DFT results

We ran r2SCAN on HSE06 geometries on a gold substitutional on gallium (Au_Ga) in wurtzite GaN in P63mc, no. 186 (charge 0, spin 1, about Cs symmetry, nucleus: Ga with 4 N at 1.94 to 1.95 Å, 3.23 Å from the atom with the most spin) (remark: the ground state is unsure; the isotropic part lacks core polarization; in a test radical the isotropic part was over 25% off the all-electron value) and found that its gallium-69 contact hyperfine constant is -26.0 MHz and its anisotropic part (A∥ − a_iso)/2 of the ⁶⁹Ga hyperfine interaction is 1.07 MHz.